- LaPS (Pnma), (101) surface, ending in La over LaS, from the bulk band edges: DFT (r2SCAN) electron affinity 3.12 eV
- nickel digermanide (NiGe₂) (Cmce), dilute Ca impurity: DFT (r2SCAN) (remark: it replaces Ge; with a chemical potential of 0.0 eV for the replaced atom) heat of solution with respect to the pure elemental solute -0.64 eV
- BaIn2As2 (P2/m), (10-1) surface, ending in half a plane of Ba over Ba, from the bulk band edges: hybrid DFT (HSE06) electron affinity 1.46 eV
- alpha-neodymium metaborate, boron vacancy defect, site multiplicity 4, Wyckoff letter e, coordinates 0 0.78 0.25: hybrid DFT (HSE06) (remark: 4f levels left out) ε(-1/-2) − E_v 2.29 eV, E_c − ε(-1/-2) 5.09 eV, ε(-2/-3) − E_v 2.50 eV, E_c − ε(-2/-3) 4.88 eV
- MoTi₅N₆ (C2/m): DFT (r2SCAN) calculated band gap E_g 0.00 eV
- strontium dibromide (SrBr₂) (Pnma), (001) face, terminated by half a plane of Br, with Sr, half a plane of Br and 2 Br beneath, from the bulk band edges: r2SCAN+rVV10 IP 8.15 eV
- Co₂CaSi₂ (I4/mmm), (103) face, Co-terminated, with Si beneath: DFT (r2SCAN) shift of the outer Co atoms toward the vacuum, relative to the slab midplane -0.24 Å
- AgIrS₂O₈ (C2/m), nitrogen incorporated on the oxygen sublattice, 8j site at (0.02, 0.26, 0.29): r2SCAN with HSE06 band edges ε(+1/0) − E_v 0.52 eV, E_c − ε(+1/0) 3.11 eV, ε(0/-1) − E_v 1.83 eV, E_c − ε(0/-1) 1.80 eV
- Ga₄Zn₃PdSr₂ (P-4m2), (112) face, ZnGa-terminated, with Sr₂PdZnGa₂ beneath: DFT (r2SCAN) mean of the two principal surface stresses (tension positive) 0.6 N/m
- ordered GeTe₀.₅Se₀.₅ (Pm), arsenic incorporated on the germanium sublattice, 1b site (0.46, 0.5, 0.47): hybrid DFT (HSE06) ε(+1/0) − E_v 0.20 eV, E_c − ε(+1/0) 0.00 eV
- barium selenite (BaSeO₃) (P2₁/m), (11-1) face, O-terminated, with SeO beneath, from the bulk band edges: hybrid DFT (HSE06) IP 6.62 eV
- RbH₂I₃O₉ (P1), (001) face, terminated by HO (out of HO₂), with O beneath, from the bulk band edges: hybrid DFT (HSE06) IP 8.04 eV